monoclinic ordered Ga₀.₂₅Al₀.₇₅N (space group C2/m, monoclinic), -2% (001) biaxial strain; OFR2; energy relative to the unstrained cell 12.88 meV/atom; mean in-plane stress, positive in tension -12.27 GPa
trigonal Ge₆SSeTe₄ (space group P3m1, trigonal), -3% (0001) biaxial strain, out-of-plane dimension fixed; rVV10; energy relative to the unstrained cell 17.99 meV/atom; mean in-plane stress, positive in tension -3.767 GPa
CrB-type YGe (space group Cmcm), -3.6% uniaxial strain along [100], other dimensions held; r2SCAN+SOC (remark: doubtful); energy relative to the unstrained cell 15.56 meV/atom
In6WO12 (space group R-3), -3.6% uniaxial strain along [0001], other dimensions held; PBEsol; energy relative to the unstrained cell 15.12 meV/atom; uniaxial stress, positive in tension -11.41 GPa
orthorhombic LuScTe₂BrCl (space group Pmm2, orthorhombic), -3% (001) biaxial strain; r2SCAN+D3(BJ); energy relative to the unstrained cell 19.30 meV/atom; mean in-plane stress, positive in tension -3.524 GPa
AlBN2 (space group Pmn21), -1% biaxial strain in the (001) plane; BEEF-vdW; energy relative to the unstrained cell 3.163 meV/atom; mean in-plane stress, positive in tension -6.068 GPa
Cr7Ge (space group Pm-3), -1% biaxial strain in the (001) plane; PET-OMat-S (machine-learned potential); energy relative to the unstrained cell 3.335 meV/atom; mean in-plane stress, positive in tension -4.563 GPa
half-Heusler ZrRhBi, +2% (001) biaxial strain; SCAN; energy relative to the unstrained cell 12.91 meV/atom; mean in-plane stress, positive in tension 4.673 GPa
Sc2InAlN4 (space group P2/m), +2.4% uniaxial strain along [100]; PBEsol; energy relative to the unstrained cell 5.951 meV/atom; uniaxial stress, positive in tension 7.197 GPa
Cu2CdSiS2Te2 (space group C2), +1% uniaxial strain along [001]; PET-OMat-S (machine-learned potential); energy relative to the unstrained cell 0.321 meV/atom; uniaxial stress, positive in tension 0.441 GPa
orthorhombic ordered Mg₀.₅Cd₀.₂₅Hg₀.₂₅S₀.₅Se₀.₅ (space group Pmm2, orthorhombic), +3% (010) biaxial strain; r2SCAN+D3(BJ); energy relative to the unstrained cell 12.18 meV/atom; mean in-plane stress, positive in tension 2.578 GPa
tetragonal KN₃ (space group I4/mcm, tetragonal), -2% uniaxial strain parallel to [100]; MS1; energy relative to the unstrained cell 1.115 meV/atom; uniaxial stress, positive in tension -0.777 GPa